Simulation summary

Formula, Space group, Method, Remark, Energy of mixing from K4PbI6 and K4SnI6 in the Pbam structure [meV/atom]
K8SnPbI12, "P2/m, #10", LAK, doubtful: it includes the strain energy of another functional's geometry, 0.135